First-principles data

We ran mBEEF on a (100) slab of B2V2Zr [I4/mmm] (8.5 Å thin film) and found that its work function is 4.20 eV.